Computed values

Crystal & System & Functional & Remark & Pt 4f7/2 binding energy (referenced to the Fermi level, calibrated to one measured line) [eV] & Pt 4f7/2 chemical shift referenced to the substrate's own Pt 4f7/2 line [eV] & Pt 4f7/2 final-state shift vs. the substrate line [eV] \\
\hline
Pt(111) (clean surface) & Pt atom (in C9H15Pt; bonded to 8 C) of the adsorbed product of the step Pt(MeCp)Me3 → C9H15Pt* + H* (Pt(MeCp)Me3 dissociates at a C-H bond of the ring's methyl), surface concentration Γ = 0.94 nm⁻² & r2SCAN ΔSCF on r2SCAN+rVV10 geometries & its lab check passed, but had no case like this; the program warned about the relaxation's electronic state; the product may have lower forms; a charge-transfer final state, so the main line may lie higher; less sure for a transition metal in a compound & 73.08 & 2.02 & 1.03 \\